{"formula": "kieserite-type H2NiSeO5", "xc": "GW (G₀W₀@r²SCAN)", "calculated largest energy gap near the Fermi level [eV]": 5.129, "calculated gap between the highest occupied and lowest unoccupied levels [eV]": 5.129}
{"formula": "KAuO2 (potassium aurate)", "sg": "#63", "xc": "PBE0", "calculated largest energy gap near the Fermi level [eV]": 3.999, "calculated gap between the highest occupied and lowest unoccupied levels [eV]": 3.999}
{"formula": "ScTeI", "case": "S-for-Te substitution (STe) in a sheet, 1 in every 12 substituted", "xc": "HSE06", "calculated largest energy gap near the Fermi level [eV]": 1.688, "calculated gap between the highest occupied and lowest unoccupied levels [eV]": 1.688}
{"formula": "Al7P6As", "sg": "#44", "case": "Sn-for-Al substitution (SnAl) (site 1 of 4), 1 in every 14 substituted", "xc": "HSE06", "calculated largest energy gap near the Fermi level [eV]": 2.048, "calculated gap between the highest occupied and lowest unoccupied levels [eV]": 0.000}
{"formula": "ReO3-type tungsten(VI) oxide", "case": "Mn-for-W substitution (MnW), 1 in every 8 substituted", "xc": "PBEsol0", "remark": "doubtful: the moment doesn't fit the electron count, so bands are partly filled on this k-mesh", "calculated largest energy gap near the Fermi level [eV]": 1.153, "calculated gap between the highest occupied and lowest unoccupied levels [eV]": 0.000, "net spin magnetic moment per cell [μ_B]": 2.5, "maximum spin magnetic moment on a single atom [μ_B]": 2.776, "experiment": "undoped WO3 (P21/c): band gap 2.6 eV (bulk)"}
{"formula": "Zr2Sn2PtS10", "sg": "P3m1", "xc": "r²SCAN+D3(BJ)", "calculated largest energy gap near the Fermi level [eV]": 0.874, "calculated gap between the highest occupied and lowest unoccupied levels [eV]": 0.874}
{"formula": "GaAl4N5", "sg": "I4/m", "case": "Hg substituting for Ga, 1 in 4", "xc": "HSE06", "remark": "doubtful: the run may have ended in a false, metastable or unconverged electronic or spin state", "calculated largest energy gap near the Fermi level [eV]": 3.213, "calculated gap between the highest occupied and lowest unoccupied levels [eV]": 0.000, "net spin magnetic moment per cell [μ_B]": 0.250, "maximum spin magnetic moment on a single atom [μ_B]": 0.046}
{"formula": "LaTaO4", "sg": "Cmc21", "case": "Br substituting for O (site 3 of 4), 1 in 16", "xc": "PBEsol", "calculated largest energy gap near the Fermi level [eV]": 2.962, "calculated gap between the highest occupied and lowest unoccupied levels [eV]": 0.000}
{"formula": "ZrMoSe4", "case": "nanosheet", "xc": "GFN1-xTB (tight binding)", "calculated largest energy gap near the Fermi level [eV]": 0.311, "calculated gap between the highest occupied and lowest unoccupied levels [eV]": 0.311}
{"formula": "HgZnSSe", "sg": "#6", "case": "neutral Se-on-S antisite (SeS) (next to 1 Hg and 3 Zn), simulation box of 32 atoms", "xc": "r2SCAN", "calculated largest energy gap near the Fermi level [eV]": 0.482, "calculated gap between the highest occupied and lowest unoccupied levels [eV]": 0.482}
{"formula": "CuIrS2", "sg": "P21/m", "case": "Pt substituting for Ir, 1 in 8", "xc": "r2SCAN", "calculated largest energy gap near the Fermi level [eV]": 0.522, "calculated gap between the highest occupied and lowest unoccupied levels [eV]": 0.000}
{"formula": "SrLu2O4 (strontium lutetium oxide)", "sg": "#63", "case": "neutral Lu-on-Sr antisite (LuSr), simulation box of 28 atoms", "xc": "PBEsol+D3(BJ)", "calculated largest energy gap near the Fermi level [eV]": 2.738, "calculated gap between the highest occupied and lowest unoccupied levels [eV]": 0.000}
{"formula": "Ge3Si5", "sg": "#121", "case": "neutral Ge-on-Si antisite (GeSi) (next to 3 Ge and 1 Si), simulation box of 64 atoms", "xc": "DSH", "calculated largest energy gap near the Fermi level [eV]": 1.042, "calculated gap between the highest occupied and lowest unoccupied levels [eV]": 1.042}
{"formula": "Al2GaB3N6", "sg": "P31m", "case": "neutral Ga-on-Al antisite, 36-atom cell", "xc": "mBJ", "calculated largest energy gap near the Fermi level [eV]": 5.230, "calculated gap between the highest occupied and lowest unoccupied levels [eV]": 5.230}
{"formula": "SiO2 (silicon dioxide)", "sg": "#12", "case": "Pd-for-Si substitution (PdSi) (site 1 of 2), 1 in every 12 substituted", "xc": "HSE06", "calculated largest energy gap near the Fermi level [eV]": 3.209, "calculated gap between the highest occupied and lowest unoccupied levels [eV]": 1.976, "net spin magnetic moment per cell [μ_B]": 2, "maximum spin magnetic moment on a single atom [μ_B]": 0.693, "experiment": "undoped SiO2 (hexagonal, P3121): band gap 8.9 eV (direct)"}
{"formula": "β-NiB4O7", "case": "Si-for-B substitution (SiB) (site 2 of 2), 1 in every 16 substituted", "xc": "DD-r²SCANH", "remark": "doubtful", "calculated largest energy gap near the Fermi level [eV]": 1.184}
{"formula": "In5Ga2As7", "sg": "P1", "xc": "r2SCAN", "calculated largest energy gap near the Fermi level [eV]": 0.202, "calculated gap between the highest occupied and lowest unoccupied levels [eV]": 0.202}
{"formula": "TaV2MoO6", "sg": "#1", "case": "N-for-O substitution (N_{O}) (site 2 of 2), 1 in every 18 substituted", "xc": "HSE06", "remark": "doubtful", "calculated largest energy gap near the Fermi level [eV]": 0.960, "calculated gap between the highest occupied and lowest unoccupied levels [eV]": 0.960, "net spin magnetic moment per cell [μ_B]": 8, "maximum spin magnetic moment on a single atom [μ_B]": 2.467}
{"formula": "Si7CGe6", "sg": "#146", "case": "B-for-Si substitution (BSi) (site 2 of 3), 1 in every 14 substituted", "xc": "LDA", "calculated largest energy gap near the Fermi level [eV]": 0.387, "calculated gap between the highest occupied and lowest unoccupied levels [eV]": 0.000}
{"formula": "TlCdCrCl6", "sg": "P312", "case": "neutral Cl vacancy, 27-atom cell", "xc": "HSE06", "remark": "doubtful", "calculated largest energy gap near the Fermi level [eV]": 2.373}
{"formula": "Na2BiInSe4", "sg": "P2/m", "case": "Pb substituting for Na (site 2 of 2), 8.33% Pb", "xc": "vdW-DF-cx", "calculated largest energy gap near the Fermi level [eV]": 0.555, "calculated gap between the highest occupied and lowest unoccupied levels [eV]": 0.000}
{"formula": "CdHg3S4", "sg": "#31", "case": "Au-for-Cd substitution (AuCd), 1 in every 4 substituted", "xc": "B3PW91", "remark": "doubtful: the run may have ended in a false, metastable or unconverged electronic or spin state", "calculated largest energy gap near the Fermi level [eV]": 0.275, "calculated gap between the highest occupied and lowest unoccupied levels [eV]": 0.275, "net spin magnetic moment per cell [μ_B]": 3, "maximum spin magnetic moment on a single atom [μ_B]": 0.301}
{"formula": "Sr3CoRuO6", "sg": "#167", "case": "Ta-for-Ru substitution (TaRu), 1 in every 4 substituted", "xc": "HSEsol", "calculated largest energy gap near the Fermi level [eV]": 0.636, "calculated gap between the highest occupied and lowest unoccupied levels [eV]": 0.359, "net spin magnetic moment per cell [μ_B]": 17, "maximum spin magnetic moment on a single atom [μ_B]": 2.703}
{"formula": "sphalerite zinc telluride", "case": "Ga-for-Zn substitution (GaZn), Ga doping level: 12.5%", "xc": "LDA+U", "calculated largest energy gap near the Fermi level [eV]": 0.458, "calculated gap between the highest occupied and lowest unoccupied levels [eV]": 0.000, "experiment": "undoped ZnTe (F-43m): band gap 2.26 eV (298 K)"}